{"compound": "Ge4 Ta1 V1", "space_group": "C2/m, no. 12", "method": "DFT (r2SCAN)", "shortest distance from Ge to its first shell of neighbours [Å]": 2.669, "longest distance from Ge to its first shell of neighbours [Å]": 3.446}
{"compound": "A15 Nb3Ge", "system": "-0.75% uniaxial strain along [110]", "method": "DFT (r2SCAN)", "remark": "doubtful: the cells may differ in a second way, such as a distortion that only some of them made, so their differences needn't come from the stated change", "shortest distance from Ge to its first shell of neighbours [Å]": 2.872}